Formula & Symmetry & System & Functional & Result \\
\hline
monoclinic Na3AgGeNb2TeO12 & C2 & - & r²SCAN & bulk modulus B 110 GPa \\
RbKNa2Bi2Si2O7(CO3)2 & P1 & - & HSE & calculated energy band gap 5.25 eV \\
trigonal Fe2Co3Al & P-3m1 & pair: Al Fe & a learned potential, in random cells that it relaxed and DFT didn't & MLIP ordering energy (MLIP-relaxed cells, no DFT relaxation) 11 meV atom⁻¹ \\
monoclinic KMo2O4F5 & P2_1/m & - & HSE06+D3 & calculated minimum vertical gap between the valence and conduction bands 5.39 eV; calculated energy gap including spin-orbit interaction 4.48 eV; crystallographic density Dx 3.75 g/cm^3; energy above the lowest-energy combination of other phases 3 meV atom⁻¹ \\
Hf3Os2Pd2 & I4/mmm & (001) surface & r²SCAN & work function φ 4.80 eV \\
hexagonal Ti2VC3 & P6_3/mmc & - & r²SCAN & cell volume per atom 9.7 A^3/atom \\
orthorhombic Ti2OsAl & Pmma & - & r²SCAN & formation energy from the elements -0.57 eV/atom \\
triclinic TlY2BiO7 & P-1 & - & r²SCAN & cell volume per atom 13.9 A^3/atom \\